{"compound": "clean Mo(110)", "system": "Al atom (in CH3Al; bonded to C, and to 4 Mo of the surface) of reacted AlMeCl2 (split into CH3Al (on Mo) and 2 × Cl (on Mo)), coverage 0.89 per nm²", "method": "r2SCAN ΔSCF on r2SCAN+rVV10 geometries", "remark": "not checked against measurements; other products may be lower", "core-level Al 2p3/2 binding-energy shift (relative to Al bonded to C and 2 Cl in gaseous AlMeCl2, after adding the adsorbate-free surface's work function) [eV]": -4.98, "initial-state part of the Al 2p3/2 shift (relative to Al bonded to C and 2 Cl in gaseous AlMeCl2, after adding the adsorbate-free surface's work function) [eV]": -1.36, "final-state (screening) part of the Al 2p3/2 shift (relative to Al bonded to C and 2 Cl in gaseous AlMeCl2, after adding the adsorbate-free surface's work function) [eV]": -3.62}
{"compound": "stepped Ag(100) surface with a single Sn adatom at a close-packed step", "method": "r2SCAN+rVV10", "remark": "this method missed its lab check on barriers", "hopping activation energy on the upper side of the step, on the terrace [eV]": 0.627, "Ed for hopping along the lower side of the step edge [eV]": 0.323, "activation energy for hopping down over the step edge, starting at the upper edge [eV]": 0.978, "ΔEES for the hopping mechanism, ETS(descent) − ETS(terrace) [eV]": 0.382, "Ea for step descent by exchange (initial state at the upper step edge) [eV]": 0.345, "Ehrlich–Schwoebel barrier for exchange (step-descent saddle energy minus terrace saddle energy) [eV]": -0.252}
{"compound": "gas-phase dissociation Hf(iPr)(NMe2)3 → Hf(NMe2)3 + iPr", "method": "ωB97M-V//ωB97X-D3(BJ)", "remark": "not checked against measurements", "energy required to break the bond at T = 0 K [eV]": 3.12}
{"compound": "gaseous BMe2(OSiMe3)", "system": "name: dimethyl(trimethylsiloxy)borane", "method": "binary-encounter-Bethe (BEB) theory on G0W0 levels//ωB97X-D3(BJ)", "remark": "not checked against measurements", "total electron-impact ionization cross section Q_ion(12 eV) [Å²]": 0.408, "total electron-impact ionization cross section Q_ion(15 eV) [Å²]": 2.31, "total electron-impact ionization cross section Q_ion(20 eV) [Å²]": 7.74, "total electron-impact ionization cross section Q_ion(30 eV) [Å²]": 15.4, "total electron-impact ionization cross section Q_ion(50 eV) [Å²]": 21.5, "total electron-impact ionization cross section Q_ion(70 eV) [Å²]": 22.7}